[HSE06] α-Al2O3 [R-3c], Mn on Al's site, charge -1, spin 5/2, about C3 symmetry, nucleus: O with 3 Al at 1.81 to 1.93 Å and 1 Mn at 2.21 Å, 2.21 Å from the atom with the most spin, mean of 3 alike: p-projected spin magnetization within the atom's PAW sphere = 0.028 electrons
[PBEsol ΔSCF on r²SCAN+rVV10 geometries] bare Si(100), with buckled dimers (p(2×2)), C atom (in C2H6N; bonded to 3 H and N; one of 2 alike) of the adsorbed product of the step Ti(NMe2)4 → Ti(NMe2)3* + NMe2*, coverage 0.85 per nm² (remark: not checked against measurements; the product may have lower forms): carbon 1s core-level binding-energy shift relative to C bonded to 3 H and N in gaseous Ti[N(CH3)2]4, mean of 8 atoms of this kind = -0.35 eV
[transition-state theory on r²SCAN+rVV10] single Fe adatom at a close-packed step on the Cu(100) surface (remark: this method missed its lab check on barriers): single-path rate of terrace migration by hopping at 25 °C = 2200 s⁻¹, single-path rate of terrace migration by hopping at 100 °C = 160000 s⁻¹, single-path rate of terrace migration by hopping at 250 °C = 2.1e+07 s⁻¹, single-path rate of terrace migration by hopping at 400 °C = 3.1e+08 s⁻¹
[r²SCAN ΔSCF on r²SCAN+rVV10 geometries] amorphous SiO2 surface with Si-CH3 species at an areal density of 4.1 nm⁻², C atom (in a molecule with no bond to the surface; bonded to H and 2 C; one of 5 alike) of intact adsorbed PhSH, surface coverage 0.69 nm⁻² (remark: not checked against measurements; one small patch, and a learned potential made the glass): core-level C 1s binding-energy shift (relative to C bonded to H and 2 C in gaseous PhSH, a mean over 5 such atoms) = -1.12 eV, initial-state part of the C 1s shift (relative to C bonded to H and 2 C in gaseous PhSH, a mean over 5 such atoms) = -0.23 eV, final-state (screening) part of the C 1s shift (relative to C bonded to H and 2 C in gaseous PhSH, a mean over 5 such atoms) = -0.89 eV
[r²SCAN+rVV10//rev-vdW-DF2] reaction N2O* → N2* + O* on Ru(0001) precovered with 1.3 COD per nm², 1.59 nm² cell, cod: 1,5-cyclooctadiene (remark: the same calculation in rev-vdW-DF2 missed its lab check on clean surfaces' barriers; the clean surface's value is doubtful; the clean surface's cell may differ in width): ETS(covered) − ETS(clean), both relative to the gas phase = -0.04 eV
[r2SCAN] indium gallium oxide (amorphous, 1 In per 2 Ga), Ga atom (with a share of the trapped electrons; neighbours O at 1.82, 1.96 and 2.01 Å; nearest metal In at 2.64 Å; 1.63 Å from the defect) at an O vacancy (charge 0; the missing O was bonded to 2 In and 1 Ga; nearest metals Ga at 1.6 Å, In at 1.7 Å, In at 2.7 Å, In at 2.9 Å and Ga at 3.4 Å) (remark: a learned potential made the glass): increase in s-electron count within the atomic sphere relative to the same atom without the defect = 0.12
[HSE06] cubic Y2O3 [Ia-3], Al on Y's site next to N on O's site, in its lowest form at each charge (remark: the supercell may bias an open shell's anisotropy; not checked against measurements): lowest eigenvalue of the elastic dipole tensor in charge state +2, with the Fermi level at the VBM (positive for lattice expansion) = -10.6 eV, intermediate principal double-force moment of the defect (elastic dipole, positive = expansive), charge +2, Fermi level at the top of the valence band = -2.5 eV, largest elastic dipole eigenvalue at charge +2, Fermi energy at the valence-band maximum (positive if the lattice expands) = 3.8 eV
[rev-vdW-DF2] Cu(CH3CH(CH3)NC(CH3)NC(CH3)CH3)* ⟶ Cu* + CH3CH(CH3)NC(CH3)NC(CH3)CH3* over the mixed Al/Cu termination of θ-phase CuAl2(101): TS Cu···N distance (bond cleavage) = 2.61 Å, absolute value of the transition-state imaginary frequency, frozen slab = 27 cm-1, net charge on the adsorbate at the saddle point (Bader partitioning) = -2.17 e, ΔE_ZPE‡ for the forward reaction = -0.02 eV
[r²SCAN ΔSCF] gallium zinc oxide (amorphous, 1 Ga per 1 Zn), Ga atom (with a share of the trapped electrons; neighbours O at 1.88, 1.91 and 1.92 Å; nearest metal Ga at 2.54 Å; 1.66 Å from the defect) at an O vacancy (charge 0; the missing O was bonded to 2 Ga and 1 Zn; nearest metals Ga at 1.5 Å, Ga at 1.7 Å, Zn at 2.5 Å, Ga at 3.5 Å and Ga at 3.8 Å) (remark: not checked against measurements; a learned potential made the glass): Ga 2p core-level shift (CLS) from the mean Ga binding energy in the pristine film = 0.01 eV
[r²SCAN with HSE06 band edges] yttrium aluminum nitride (YAl3N4) [Cm, monoclinic], substitutional vanadium on the yttrium site, alloy with an ordered atomic arrangement (remark: this method missed its lab check): highest stable charge state = 2 e, lowest stable net charge = 0.00 e
[r2SCAN] hafnium dioxide [Pca21, orthorhombic], C(O)–C(O) center, charge 0, at a 4-fold site of O, C1 symmetry, local vibrational mode: the 2nd highest of 2, mainly a stretch of Hf-C (remark: may lie within the host's longitudinal optical band): KE(C)/KE(mode) for one of the defect's two C atoms = 0.53, fractional contribution to the mode kinetic energy from an O atom in the neighbourhood of the defect = 0.21, mode kinetic energy fraction on the second of the defect's two C atoms = 0.04
[r²SCAN+rVV10] polar Pca2₁ phase of Hf0.5Zr0.5O2 with 12.5 cat.% Tm and compensating vacancies on 3.12% of O sites, mechanically free, single SQS configuration Hf14Zr14Tm4O62, uniform polarization flip, spacer layers turn polar and polar layers turn into spacers (remark: this method missed its lab check; real films switch at far lower fields): homogeneous-switching coercive field from the path's steepest slope, forward = 5.9 MV/cm, theoretical intrinsic coercivity from the steepest slope of the polarization-reversal path, backward = 2.1 MV/cm
[r2SCAN] non-crystalline InGaZnO4, O atom (bonded to 2 In and 1 Ga; 2.69 Å from the defect) at an O vacancy with one H 4.0 Å away (charge -1; as H on metal; the missing O was bonded to 1 In, 1 Ga and 1 Zn; the metals nearest to the vacant site are Ga at 1.4 Å, In at 1.7 Å, Zn at 2.2 Å, Zn at 3.3 Å and In at 3.5 Å) (remark: not checked against measurements; a learned potential made the glass; metals trap two of the electrons, and in HSE06 such forms are almost never as stable as charge +1; without the cell's charged background, about 0.2 eV higher per unit of positive charge; with the core hole its sign may differ): initial-state ΔBE(O 1s) vs. the O mean in the defect-free film = -0.02 eV, O 1s binding energy shift in the initial-state approximation, relative to the same atom without the defect = 0.13 eV
[r2SCAN] 4H-SiC [P63mc], C on Si's site next to P on Si's site, in its lowest form at each charge (remark: not checked against measurements): charge-state -1 relaxation volume, Fermi level pinned to the valence band edge = -6.7 Å3, relaxation volume in charge state -1 with the Fermi level at the conduction band minimum = -7.1 Å3, biaxial strain coefficient of the formation energy ((001) plane, tensile strain positive) in charge state -1, Fermi energy at the valence-band maximum = 133 meV/%, rate of change of the formation energy with uniaxial-stress tensile strain along [100], q = -1, Fermi energy at the valence band edge, lowest value over orientations = -19 meV/%, maximum strain derivative of the defect formation energy over orientations, uniaxial tension along [100], charge state -1, Fermi level at the VBM = 173 meV/%
[G0W0@ωB97X-D3(BJ)//ωB97X-D3(BJ)] gaseous TiCl2(NMe2), name: dichloro(dimethylamido)titanium (remark: not checked against measurements): BE of occupied level 7 (levels counted from the highest, degeneracies grouped) = 12.5 eV, BE of occupied level 8 (levels counted from the highest, degeneracies grouped) = 12.8 eV, BE of occupied level 9 (levels counted from the highest, degeneracies grouped) = 12.9 eV, BE of occupied level 10 (levels counted from the highest, degeneracies grouped) = 13.9 eV, BE of occupied level 11 (levels counted from the highest, degeneracies grouped) = 14.6 eV, BE of occupied level 12 (levels counted from the highest, degeneracies grouped) = 15.8 eV
[PBEsol on HSE06 geometries] β-trisilicon tetranitride [P63/m, hexagonal], substitutional vanadium on the silicon site, charge -1, spin 1, about Cs symmetry, nucleus: Si with 4 N at 1.69 to 1.75 Å, 3.16 Å from the atom with the most spin, mean of 2 alike: spin-up minus spin-down electron count in the atom's Voronoi cell = 0.009 electrons
[DD-PBE0 on HSE06 geometries] zinc blende gallium monophosphide, Pt(Ga), charge -2, spin 1/2, about Cs symmetry, nucleus: Pt with 4 P at 2.32 to 2.33 Å, part of the defect and with the most spin (remark: transition-metal guests' couplings missed their lab check; much of the isotropic part may be the PAW potential's error; the orbital term is left out, and may be large): ¹⁹⁵Pt isotropic hyperfine constant = -144 MHz
[RPBE//rev-vdW-DF2] the reaction Rh(C2H4)2(acac)* → Rh(C2H4)(acac)* + C2H4* on Rh(211) precovered with 5.6 CH3 per nm², 1.78 nm² cell, acac: acetylacetonate (remark: DFT didn't follow the whole path; it binds differently on the clean surface): ETS(covered) − ETS(clean), both relative to the gas phase = 2.95 eV
[r²SCAN+rVV10//rev-vdW-DF2] RhCl(CO)2 adsorbed on Si-terminated MnP-type RhSi(011) (axes b < a < c) precovered with 7.6 Cl per nm², slab cell with a surface area of 1.58 nm² (remark: the same calculation in rev-vdW-DF2 missed its lab check on clean surfaces; the layer rearranges into a higher form than its reference, and a lower one may exist; an adsorbed state may be short-lived; it may split as it lands): weakening of adsorption relative to the clean surface (positive if weaker) = 1.48 eV
[rev-vdW-DF2] bare β-Mo2N(001), ordered monolayer of the thiol C8H18S (R-SH → RS* + ½ H2, R = octyl), 3.69 molecules per nm², 2 per cell (remark: this kind of calculation missed its lab check; r2SCAN+rVV10's magnetism here may be an artefact; such tilts were far too large): mean chain tilt from the substrate normal = 49.5 deg
[ωB97M-V/SMD//B3LYP-D4] cleavage of the B–O bond in the borosilicate glass model cluster B(OH)2-OSi(OH)3 by aqueous HF, with 1 more explicit water and 1 M etchant, adduct-forming associative path (remark: this method missed its lab check): free energy of the pre-reaction complex with respect to the isolated reactants at 25 °C = 18.6 kJ mol⁻¹, first transition-state free energy with respect to infinitely separated reactants (boron–fluorine bond formation and hydrogen transfer, 25 °C) = 54.1 kJ mol⁻¹, free energy of intermediate 1 (adduct) at 25 °C with respect to the separated reactants = 52.8 kJ mol⁻¹, ΔG of TS2 vs. separated reactants (H transfer, 25 °C) = 66.5 kJ mol⁻¹, Gibbs energy ΔG of the 2nd intermediate (addition complex) relative to the infinitely separated reactants at 25 °C = 15.4 kJ mol⁻¹, G(TS3, 2 H transfers) − ΣG(isolated reactants) at 25 °C = 52.9 kJ mol⁻¹
[LAK ΔSCF on r²SCAN geometries] monoclinic ZrO2(010) between TiN(001) electrodes with 5.5 more O per nm², N atom (bonded to 5 Ti at 2.00 to 2.33 Å; 2.9 Å from the defect's centre; in the electrode's outer plane) at interstitial Cl (2.3 Å into the monoclinic ZrO2(010) from the electrode's outer plane) in a stack (remark: atoms' shifts narrowly missed their lab check; one small model of the interface): N 1s CEBE (zero at EF, scale calibrated to one measured line) = 396.23 eV, N 1s XPS chemical shift from the mean line of the electrode interior in the defect-free stack = -0.89 eV
[RPBE] a single Pt adatom on Mo(110) under 1.5% of biaxial compression (remark: the same calculation in r2SCAN+rVV10 missed its lab check on metal adatoms): Eb of the adatom relative to the free atom (negative = bound) = -5.689 eV
[r²SCAN on HSE06 geometries] wurtzite gallium mononitride, Si(Ga)–Mn(Ga) center, charge +1, spin 2, about Cs symmetry, nucleus: Ga with 4 N at 1.93 to 2.01 Å, 3.13 Å from the atom with the most spin, mean of 2 alike (remark: the isotropic part lacks core polarization; in a test radical the isotropic part was over 25% off the all-electron value): isotropic hyperfine parameter a(⁶⁹Ga) = 14.1 MHz, b(⁶⁹Ga) (axial hf term, A∥ = a + 2b) = 0.73 MHz